Calculated properties

## Mg2SSe [#166]
DFT-PBEsol results
lowest zone-center optical phonon frequency (negative if imaginary): 136.1 cm⁻¹
orientation-averaged phonon thermal conductivity at 300 K: 5.610 W/m-K
κ_L (⊥ c, 300 K): 5.512 W/m-K
κ_L,c(300 K): 5.808 W/m-K
κ_l,avg (300 K, no isotope scattering): 5.776 W/m-K

## ilmenite-type ZnGeO3 [R-3], -1.2% biaxial strain in the (0001) plane
DFT-PBEsol results
lowest zone-center optical phonon frequency (negative if imaginary): 129.5 cm⁻¹
direction-averaged optical dielectric constant: 4.396
static refractive index n(0) averaged over directions: 2.096
extraordinary minus ordinary refractive index: -0.028

## Li3PO4 [I-42m]
SevenNet-0 (machine-learned potential) results
lowest zone-center optical phonon frequency (negative if imaginary): 222.1 cm⁻¹

## CaScLi2Ga2 [#164]
HISS results
lowest zone-center optical phonon frequency (negative if imaginary): 85.70 cm⁻¹

## Ba2MgSeO6 [Fm-3m]
DFT-r2SCAN results
lowest zone-center optical phonon frequency (negative if imaginary): 139.6 cm⁻¹

## Hg4LaCd [#123]
DFT-PBEsol results
lowest zone-center optical phonon frequency (negative if imaginary): 35.10 cm⁻¹

## NaInSeTe [#24]
SevenNet-0 (machine-learned potential) results
remark: doubtful: it relaxed to a cell whose proportions differ from the given one's by over 8%
lowest zone-center optical phonon frequency (negative if imaginary): 40.60 cm⁻¹

## Se2S [#5]
MACE-MPA-0+D3(BJ) (machine-learned potential) results
lowest zone-center optical phonon frequency (negative if imaginary): 86.18 cm⁻¹